DFT results

| Crystal | Symmetry | Case | Method | Remark | Result |
|---|---|---|---|---|---|
| V_O with added S near the a-ZrO2/a-Al2O3 interface | - | 0.1 angstroms inside the Al2O3 (amorphous) from interface 1 | HSE | one site in one model; this method missed its lab check | isotropic 33S hyperfine parameter at the most spin-polarized atom in charge state +1 51.8 MHz |
| Pd2Si | P-62m | Li migration by the vacancy mechanism, on Pd's site, paired with a vacancy of Pd | PBEsol on r2SCAN geometries | the same calculation in r2SCAN missed its lab check; the whole cell distorts, so it may depend on the cell's size | Ea for diffusion at constant cv 1.42 eV |